With r²SCAN+rVV10, we obtain for C13H9ClOS in P21 a shear modulus of 4.9 GPa, a Young's modulus of 12.9 GPa, a Poisson ratio of 0.31, a density of 1.54 g/cm³, a hydrostatic bulk modulus of 11.3 GPa and a universal anisotropy index of 2.6.

Calculations on Hf$_{6}$FeSn$_{2}$ in P-62m, No. 189 with r2SCAN yield a states at the Fermi level of 0.73 per eV per atom.

Calculations on Y$_{2}$Ni$_{3}$Ga in P6$_{3}$/mmc, No. 194 with r2SCAN yield a states at the Fermi level of 0.69 per eV per atom.

Calculations on SrMgPt$_{2}$In in I-4m2, No. 119 with r2SCAN yield a resistivity times mean free path along worst axis of 15.5 ×10⁻¹⁶ Ω m².

Calculations on Pd$_{2}$GaBi in Pmmn, No. 59 with r2SCAN yield an electrons per atom (filled shells, Bi 6s) of 1.8, a band centre from the Fermi level (filled shells, Bi 6s) of -10.91 eV, an electrons per atom (filled shells, Bi 6p) of 3.0 and a band centre from the Fermi level (filled shells, Bi 6p) of -3.27 eV.

With r2SCAN, we obtain for Mg$_{6}$Ir$_{3}$Zn in C2/m, No. 12 an absorption of a small sphere in water (400 to 700 nm) of 17 μm²/μm³ and an absorption of a small sphere in water (700 to 1350 nm) of 5.8 μm²/μm³.

Calculations on Ca$_{2}$MgV$_{2}$O$_{8}$·2H$_{2}$O in P-1, No. 2 with r2SCAN yield a nearest neighbours (O–H) of 0.99 Å, a nearest neighbours (V–O) of 1.68 Å, a nearest neighbours (Mg–O) of 2.03 Å and a nearest neighbours (Ca–O) of 2.36 Å.

With r²SCAN+U, we obtain for K2Cu2TeO6 in C2/m a nearest neighbours (Te–O) of 1.92 Å, a nearest neighbours (Cu–O) of 1.99 Å and a nearest neighbours (K–O) of 2.58 Å.